- the aqueous reaction SiH(NH2)3 + H2O → Si(OH)(NH2)3 + H2, undissociated molecules at 1 mol/L in pure water, no explicit solvent: ωB97M-V/C-PCM//B3LYP-D4 (remark: checked against only a few measurements) ΔrG(25 °C) -95.7 kJ mol⁻¹
- clean Ge(001)-(2×1), reaction AsH3(g) → AsH2* + H* (dissociative adsorption; AsH2 goes to the Ge atom and H to the Sn atom) at neighbouring atoms of two dimers in one row (bare Ge and bare Sn), 2.56 nm² surface cell: transition-state theory on rev-vdW-DF2//r2SCAN+rVV10 (remark: r2SCAN+rVV10 missed its lab check on barriers) log₁₀ of the rate of crossing the barrier from the gas, per free site, in s⁻¹, at p = 1 Torr and T = 300 °C 2.1, log₁₀ of the rate of crossing the barrier from the gas, per free site, in s⁻¹, at p = 1 Torr and T = 400 °C 2.2, log₁₀ of the rate of crossing the barrier from the gas, per free site, in s⁻¹, at p = 1 Torr and T = 500 °C 2.2
- reaction Ti(NH2)(Cp)* + H* → Ti(NH2)* + CpH* on N/Ti-terminated TiN(100): harmonic transition-state theory on rev-vdW-DF2 (remark: this method missed its lab check on barriers; a lower minimum lies just before the saddle; only an estimate, as no saddle converged) log10 of the forward rate coefficient in s⁻¹ per surface site at 200 °C, for unit coverages of the reactants -12.4, log10 of the forward rate coefficient in s⁻¹ per surface site at 300 °C, for unit coverages of the reactants -7.9, log10 of the forward rate coefficient in s⁻¹ per surface site at 400 °C, for unit coverages of the reactants -4.8
- intermediate in the aqueous cleavage of the Sn-O bond of Sn(OH)3-OSn(OH)3 (a cluster model of SnO2) by acetic acid, 3 further explicit waters, etchant at 1 mol/L, a path on which the metal first binds the new group; at this point: with the bond whole and a new group other than water on the metal: ωB97M-V/SMD//B3LYP-D4 Sn-O WBO (bond to leaving group) 0.46, IAO charge on the central Sn atom 1.96 e, leaving-oxygen IAO charge -0.87 e
- free pair of neutral magnesium and potassium atoms, most stable electronic state found, E = 0 for the dissociated atoms: scalar-relativistic Hartree-Fock (remark: not checked against measurements) interaction energy at a separation of 0.4 Å 1103.3 eV, interaction energy at a separation of 0.45 Å 806.7 eV, interaction energy at a separation of 0.5 Å 595.0 eV, interaction energy at a separation of 0.6 Å 344.4 eV, interaction energy at a separation of 0.7 Å 216.3 eV, interaction energy at a separation of 0.8 Å 146.1 eV
- bare NiAl(110), reaction aniline → C6H6N* + H* (by C-H scission), 0.92 nm² cell: optB88-vdW//r2SCAN+rVV10 (remark: r2SCAN+rVV10 missed its lab check on barriers) ETS − EIS, with the adsorbed state as initial state (IS) 1.37 eV, TS energy relative to separated reactants 0.30 eV
- amorphous In-Ga-Zn oxide (In:Ga:Zn = 10:1:1), H atom (neighbours In at 1.80 Å (which has 5 O), In at 1.83 Å (5 O); nearest O at 2.60 and 2.64 Å) at interstitial H (charge -1; as H on metal; nearest metals In at 1.8 Å, In at 1.8 Å, In at 3.2 Å, In at 3.3 Å and In at 3.5 Å): HSE06 on r2SCAN geometries (remark: such values missed their lab check, which had only other elements; a learned potential made the glass; usually not the lowest form at this charge; includes a lasting rearrangement of the glass) electric quadrupole coupling constant C_Q of the ²H nucleus 0.098 MHz, electric field gradient asymmetry parameter 0.04
- YAu (Cmcm), structure optimized with r2SCAN, axes chosen so that b > c > a: DFT (PBEsol) ballistic conductance per unit area across the (001) plane 0.476 ×10¹⁵ S/m², ballistic conductance per unit area across the (100) plane 0.467 ×10¹⁵ S/m², ballistic conductance per unit area across the (010) plane 0.440 ×10¹⁵ S/m², ballistic conductance per unit area across the (110) plane 0.488 ×10¹⁵ S/m², ballistic conductance per unit area across the (101) plane 0.515 ×10¹⁵ S/m², ballistic conductance per unit area across the (011) plane 0.466 ×10¹⁵ S/m²